At the DFT (r2SCAN) level, Ca1 O6 Pt1 Sr2 [P21/c, No. 14] shows a magnitude of ms(Pt) with SOC of 0.50 μ_B, a magnitude of ms(O) with SOC of 0.14 μ_B and a spin contribution to the total magnetic moment with SOC of 1.60 μB per formula unit.

According to r2SCAN+rVV10, Cs1 Ge1 Pu1 S3 [P21/m, No. 11] has a magnitude of ms(Pu) with SOC of 4.51 μ_B and a spin contribution to the total magnetic moment with SOC of 4.84 μB per formula unit.

At the r2SCAN+U level, F6 Ni3 O6 Sb4 [I-43m, No. 217] shows a magnitude of ms(Ni) with SOC of 1.72 μ_B.

According to r2SCAN+U+rVV10, Ag1 I4 Mn1 Na1 [I-4, No. 82] has a magnitude of ms(Mn) with SOC of 4.52 μ_B and a spin contribution to the total magnetic moment with SOC of 5.00 μB per formula unit.

At the DFT (r2SCAN) level, Al2 Au6 Cr1 [Fmmm, No. 69] shows a magnitude of ms(Cr) with SOC of 3.53 μ_B.

At the r2SCAN+rVV10 level, CeTe2 (cerium ditelluride) [P4/nmm, No. 129] shows a magnitude of ms(Ce) with SOC of 1.02 μ_B.

At the DFT (r2SCAN) level, Gd3CmZr4O14 [R-3m] shows a magnitude of ms(Gd) with SOC of 6.82 μ_B, an absolute local spin moment on curium including SOC of 6.22 μ_B and a spin contribution to the total magnetic moment with SOC of 14.08 μB per formula unit.

At the DFT (r2SCAN) level, Ce2 N6 Np1 Ta1 [P21/c, No. 14] shows a magnitude of ms(Ce) with SOC of 0.43 μ_B, a magnitude of ms(Np) with SOC of 1.03 μ_B and a spin contribution to the total magnetic moment with SOC of 1.91 μB per formula unit.

At the DFT (r2SCAN) level, Sc3TiSb4 [Cmmm] shows a magnitude of ms(Ti) with SOC of 0.66 μ_B.

At the r2SCAN+U level, K4 Nb3 O12 U1 [Im-3m, No. 229] shows a magnitude of ms(U) with SOC of 0.82 μ_B.

At the r2SCAN+rVV10 level, Mn2 Ta1 Te6 [C2/m, No. 12] shows a magnitude of ms(Mn) with SOC of 3.80 μ_B, a magnitude of ms(Ta) with SOC of 0.29 μ_B and a spin contribution to the total magnetic moment with SOC of 7.16 μB per formula unit.

According to DFT (r2SCAN), double perovskite Sr2EuSbO6 has a magnitude of ms(Eu) with SOC of 5.88 μ_B and a spin contribution to the total magnetic moment with SOC of 5.97 μB per formula unit.

According to r2SCAN+rVV10, C8H12Cl6N4O2Re [P21/c, No. 14] has a magnitude of ms(Re) with SOC of 1.77 μ_B and a spin contribution to the total magnetic moment with SOC of 2.94 μB per formula unit.

According to DFT (r2SCAN), Fe1 O12 Pu3 Tl2 [C2/m, No. 12] has a magnitude of ms(Fe) with SOC of 3.69 μ_B and a spin contribution to the total magnetic moment with SOC of 9.69 μB per formula unit.

According to DFT (r2SCAN), F6 La1 Np1 [Imm2, No. 44] has a magnitude of ms(Np) with SOC of 3.39 μ_B and a spin contribution to the total magnetic moment with SOC of 3.89 μB per formula unit.

According to r2SCAN+rVV10, Cu2 K2 Te4 V1 [C222, No. 21] has a magnitude of ms(V) with SOC of 1.44 μ_B and a spin contribution to the total magnetic moment with SOC of 1.02 μB per formula unit.